At the r²SCAN level, LiHfAl₆ (P4/mmm) shows a resistivity times mean free path along worst axis of 12.5 ×10⁻¹⁶ Ω m². At the r²SCAN level, EuRhSi₃ (I4mm) shows a net moment of 0.00 μB per atom. According to r²SCAN+rVV10, Na₃PaPu₃Se₈ (R-3m) has an effective density of valence states at 300 K of 5e+20 per cm³, a distance to the next valence band of its spin of 0.60 eV and a distance to the valence top of the other spin of 1.86 eV. According to r²SCAN, YCrSe₃ (Pnma) has a bulk over shear modulus of 1.69, a longitudinal sound speed of 4.57 km/s, a transverse sound speed of 2.63 km/s, a mean sound speed of 2.92 km/s, a Debye temperature of 312 K and a minimum lattice thermal conductivity of 0.71 W/(m K). At the r²SCAN level, ZrFe₃Ge₂ (P6₃/mmc) shows an electrons per atom (filled shells, Zr 4d) of 3.2, a band centre from the Fermi level (filled shells, Zr 4d) of -2.33 eV, an electrons per atom (filled shells, Fe 3d) of 6.8, a band centre from the Fermi level (filled shells, Fe 3d) of -2.65 eV, an electrons per atom (filled shells, Ge 4s) of 1.4 and a band centre from the Fermi level (filled shells, Ge 4s) of -9.66 eV. At the r²SCAN level, BaPd₄Bi₂ (I4/mcm) shows a field gradient Vzz (Ba) of 18.3 ×10²¹ V/m², a field gradient's asymmetry (Ba) of 0.00, a quadrupole coupling size (Ba) of 104 MHz, a highest NQR line (Ba) of 52.2 MHz, a field gradient Vzz (Pd) of 3.30 ×10²¹ V/m² and a field gradient's asymmetry (Pd) of 0.55. At the r²SCAN+U+rVV10 level, CoI₂·2H₂O (P-1) shows an energy of formation of -0.82 eV per atom. At the r²SCAN level, Ta5Nb2Pt (C2/m) shows a reflectance (450 nm) of 53 %, a reflectance (550 nm) of 60 %, a reflectance (633 nm) of 65 % and a reflectance (650 nm) of 65 %. According to HSE, K₂MnI₂Br₂ (C2/m) has a sizes of the largest moments within atomic spheres (Mn) of 4.50 μB. At the r²SCAN level, Y3Ag2Si4 (C2/m) shows a unscreened plasma energy of free electrons of 3.37 eV, a least unscreened plasma energy over polarisations of 2.66 eV, a lowest plasmon of 14.73 eV, a sunlight absorbed by an opaque piece of 48 %, a daylight through a 10 nm film of 27 % and a width of hyperbolic range of 0.00 eV. According to HSE, Ga₆SnTe₁₀ (C2) has a calculated least direct gap of 1.34 eV, a calculated band gap with spin-orbit coupling of 1.10 eV and a calculated least direct gap with spin-orbit coupling of 1.21 eV. According to r²SCAN, SrYCuS3 (Cmcm) has a volume of 21.8 Å³ per atom.